DFT results

We ran DFT-r2SCAN on a neutral In-on-Sn antisite defect (4-fold site) in La2Rh4InSn3 (P-4m2) (30-atom cell) and found that its mean outward shift of the defect site's first shell of neighbours is 0.033 Å and its largest shift of a host atom is 0.042 Å.